First-principles data

the aqueous oxidation of the Si-P bond of Si(OH)3-PH2 (a cluster model of phosphorus-doped silicon) by H2O2 (3 further explicit waters, etchant at 1 mol/L, a second alternative to the lowest path found, multistep oxidation) was studied in r²SCAN-D4/SMD//B3LYP-D4 (remark: this method missed its lab check), where its effective activation Gibbs energy at 25 °C (maximum rise above the lowest preceding minimum, reactants included) equals 59.3 kJ/mol.
Within LC-ωPBE-D3(BJ)/SMD//B3LYP-D4, the aqueous cleavage of the Hf-N bond of HfF3-NH2 (a cluster model of the oxidised surface of a nitride of Hf) by HF (3 further explicit waters, etchant at 1 mol/L, a path on which the metal first binds the new group) (remark: this method missed its lab check; the metal has fewer neighbors than in many solids, so may react far more easily than its film; the metal may hold too few waters; ωB97M-V's barriers on metals are below measured ones) is found to have an effective activation Gibbs energy at 25 °C (maximum rise above the lowest preceding minimum, reactants included) of 52.4 kJ/mol and a common logarithm of the transition-state theory (TST) rate per bond per second in 1 molar etchant at 25 °C of 3.6.
Within ωB97M-V/SMD//B3LYP-D4, the aqueous cleavage of the Si-F bond of Si(OH)3-F by OH⁻ (4 further explicit waters, etchant at 1 mol/L, an alternative to the lowest path found, associative path) (remark: this method missed its lab check) is found to have an effective activation Gibbs energy at 25 °C (maximum rise above the lowest preceding minimum, reactants included) of 52.8 kJ/mol.
Within PBE0-D3(BJ)/SMD//B3LYP-D4, the aqueous cleavage of the Si-C bond of SiF3-C2H5 (a cluster model of a low-k film, as made or after a plasma) by F⁻ (3 further explicit waters, etchant at 1 mol/L, associative path) (remark: this method missed its lab check) is found to have a ΔG‡(25 °C, largest rise from reactants or any earlier minimum, incl. off-path) of 126.5 kJ/mol and a common logarithm of the transition-state theory (TST) rate per bond per second in 1 molar etchant at 25 °C of -9.4.
Within ωB97M-V/C-PCM//B3LYP-D4, the oxidation of the Si–H bond in SiH3-H by H2SO5 in aqueous solution (1 mol dm⁻³ preassociated etchant, 3 further water molecules treated explicitly, oxidation in one elementary step) (remark: this method missed its lab check; B3LYP-D4 and ωB97M-V disagree, so the saddle may be misplaced; probably too high, as this functional overestimates saddles with a long O-O bond) is found to have an effective activation Gibbs energy at 25 °C (maximum rise above the lowest preceding minimum, reactants included) of 160.2 kJ/mol and a log10 of the reaction rate per bond in 1/s from the Eyring equation at 25 °C with the preassociated etchant complex at 1 M of -15.3.
Si–N bond cleavage in SiF3-NHSiH3 (silicon nitride cluster model) via acid hydrolysis with aqueous H3O⁺ (no additional explicit waters, 1 M etchant, associative pathway) was studied in ωB97M-V/SMD//B3LYP-D4 (remark: this method missed its lab check; with so few waters the barrier may be far off; ωB97M-V's Si-N barriers are far below those from measured etch rates), where its effective activation Gibbs energy at 25 °C (maximum rise above the lowest preceding minimum, reactants included) equals 90.8 kJ/mol, its common logarithm of the transition-state theory (TST) rate per bond per second in 1 molar etchant at 25 °C equals -3.1 and its log10 k_Eyring (second order, per bond, k in L mol⁻¹ s⁻¹, dilute limit, 25 °C) equals -0.7.
aqueous Si-O scission with HF as the etching species (Si(OH)F2-OSiH3 cluster for SiO2) (+1 explicit H2O, [etchant] = 1 M, associative route) was studied in LC-ωPBE-D3(BJ)/SMD//B3LYP-D4 (remark: this method missed its lab check), where its effective activation Gibbs energy at 25 °C (maximum rise above the lowest preceding minimum, reactants included) equals 53.1 kJ/mol and its common logarithm of the transition-state theory (TST) rate per bond per second in 1 molar etchant at 25 °C equals 3.5.
aqueous peracetic acid–HF oxidation of the Si–Si bond of SiH2F–SiH3 as a molecular model of silicon (stepwise oxidation mechanism, with 3 additional explicit waters, etchant as a preformed complex at 1 M) was studied in ωB97M-V/C-PCM//B3LYP-D4 (remark: this method missed its lab check), where its effective activation Gibbs energy at 25 °C (maximum rise above the lowest preceding minimum, reactants included) equals 88.1 kJ/mol and its log10 of the reaction rate per bond in 1/s from the Eyring equation at 25 °C with the preassociated etchant complex at 1 M equals -2.6.
the aqueous cleavage of the Si-O bond of SiF3-OSiH3 (a cluster model of SiO2) by OH⁻ (6 further explicit waters, etchant at 1 mol/L, an alternative to the lowest path found, associative path) was studied in ωB97M-V/SMD//B3LYP-D4 (remark: this method missed its lab check; rough, as a constrained structure stands in for a saddle), where its effective activation Gibbs energy at 25 °C (maximum rise above the lowest preceding minimum, reactants included) equals 52.5 kJ/mol.
Within ωB97M-V/C-PCM//B3LYP-D4, aqueous Sc-O scission with F⁻ as the etching species (Sc(OH)F(H2O)-OSc(OH)2(H2O) cluster for Sc2O3) (microsolvated by 3 extra waters, 1 mol/L etchant, metal binds the entering ligand first) (remark: this method missed its lab check; the metal has fewer neighbors than in many solids, so may react far more easily than its film; the metal may hold too few waters; ωB97M-V's barriers on metals are below measured ones; forms with a further bridge, which can be much lower, were left out) is found to have an effective activation Gibbs energy at 25 °C (maximum rise above the lowest preceding minimum, reactants included) of 44.9 kJ/mol and a common logarithm of the transition-state theory (TST) rate per bond per second in 1 molar etchant at 25 °C of 4.9.
the Sn-O bond-breaking step in wet etching of a tin-oxo resist by aqueous HCl (cluster model Sn(CH3)(OH)2-OSn(OH)2CH3) (pathway via initial coordination of the entering group to the metal, an alternative to the lowest one located, 3 additional explicit waters, preassembled etchant at 1 mol/L) was studied in ωB97M-V/SMD//B3LYP-D4 (remark: this method missed its lab check; the vibrations don't confirm a saddle; the metal has fewer neighbors than in many solids, so may react far more easily than its film; the metal may hold too few waters; ωB97M-V's barriers on metals are below measured ones; forms with a further bridge, which can be much lower, were left out), where its effective activation Gibbs energy at 25 °C (maximum rise above the lowest preceding minimum, reactants included) equals 23.6 kJ/mol.
the aqueous cleavage of the Ga-As bond of Ga(OH)2(H2O)-AsH2 (a cluster model of GaAs) by HF (6 further explicit waters, etchant at 1 mol/L, an alternative to the lowest path found, a path on which the metal first binds the new group) was studied in r²SCAN-D4/SMD//B3LYP-D4 (remark: this method missed its lab check; the metal has fewer neighbors than in many solids, so may react far more easily than its film; the metal may hold too few waters; ωB97M-V's barriers on metals are below measured ones), where its effective activation Gibbs energy at 25 °C (maximum rise above the lowest preceding minimum, reactants included) equals 72.8 kJ/mol.
Within PBE0-D3(BJ)/SMD//B3LYP-D4, the aqueous reaction between the NH2O⁻ anion and SiH2(SiH3)-H (a cluster analogue of silicon) that breaks the Si–H bond (3 additional explicit water molecules, 1 M etchant, associative mechanism) (remark: this method missed its lab check) is found to have an effective activation Gibbs energy at 25 °C (maximum rise above the lowest preceding minimum, reactants included) of 65.4 kJ/mol and a common logarithm of the transition-state theory (TST) rate per bond per second in 1 molar etchant at 25 °C of 1.3.
the aqueous cleavage of the Ge-Ge bond of GeH2-Ge on an edge of a ten-atom cage cut from germanium and capped with H, as on a (100) face (a cluster model of germanium) by HF2⁻ (explicit solvation by 3 extra waters, 1 molar etchant, direct channel, not via an adduct) was studied in ωB97M-V/SMD//B3LYP-D4 (remark: this method missed its lab check; rough, as its top isn't a saddle; ωB97M-V's barriers for Ge and SiGe are far above those from measured etch rates), where its effective activation Gibbs energy at 25 °C (maximum rise above the lowest preceding minimum, reactants included) equals 139.0 kJ/mol, its common logarithm of the transition-state theory (TST) rate per bond per second in 1 molar etchant at 25 °C equals -11.6 and its log10 k_Eyring (second order, per bond, k in L mol⁻¹ s⁻¹, dilute limit, 25 °C) equals -11.6.
Within PBE0-D3(BJ)/SMD//B3LYP-D4, the aqueous cleavage of the Si-Ge bond of SiH-Ge at a corner of a ten-atom cage cut from silicon and capped with H, as on a (111) face, with Si elsewhere (a cluster model of SiGe) by HF2⁻ (3 additional explicit water molecules, 1 M etchant, associative mechanism) (remark: this method missed its lab check; rough, as its top isn't a saddle; ωB97M-V's barriers for Ge and SiGe are far above those from measured etch rates) is found to have an effective activation Gibbs energy at 25 °C (maximum rise above the lowest preceding minimum, reactants included) of 100.2 kJ/mol and a common logarithm of the transition-state theory (TST) rate per bond per second in 1 molar etchant at 25 °C of -4.8.
the oxidation of the Si-Si linkage in SiH(SiH3)2-SiH3 (a molecular model of silicon) in aqueous media with H2O2 as the oxidant (1 further explicit water, etchant at 1 mol/L, an alternative to the lowest path found, one-step oxidation) was studied in PBE0-D3(BJ)/SMD//B3LYP-D4 (remark: this method missed its lab check), where its effective activation Gibbs energy at 25 °C (maximum rise above the lowest preceding minimum, reactants included) equals 144.5 kJ/mol.